LaPd2Sb2 (space group P4/nmm); LDA; density of states within about 0.2 eV of the Fermi level 0.380 states/eV per atom
WMoO$_{6}$ (space group Amm2), two-dimensional (2D) nanosheet, 2 layers thick; rVV10; mean distance to the nearest neighbour 1.817 Å; height between the outermost atoms 13.68 Å; mean spacing of the layers 7.223 Å
GeSiN$_{2}$O (space group Cm), (010) facet, slab thickness = 6.0 Å; PBEsol; electron affinity 4.70 eV
MgCdS$_{2}$O$_{8}$ (space group Amm2), nitrogen atom occupying an oxygen lattice site (site 2 of 4), with 6.25% nitrogen; r2SCAN; net spin moment of the cell 1 μB; largest spin moment on one atom 0.563 μB
beta-silicon carbide; LDA; theoretical widest gap near the Fermi level 1.399 eV; theoretical gap between filled and empty levels 1.399 eV [expt.: band gap 2.36 eV (3C, 300 K)]
GaB$_{3}$SbP$_{3}$ (space group R3m); PBEsol; bulk modulus 120 GPa
anatase titanium dioxide, (110) facet, slab thickness = 4.0 Å; HSE06; theoretical band gap 3.44 eV [expt.: bulk TiO2 (anatase, I41/amd): band gap 3.29 eV]
molybdenum phosphide (MoP), film with its surfaces parallel to the (10$\bar{1}$0) planes, roughly 14 angstroms thick; PBE; lattice constant a 3.230 Å; lattice constant b 6.440 Å; mean distance to the nearest neighbour 2.411 Å; height between the outermost atoms 13.12 Å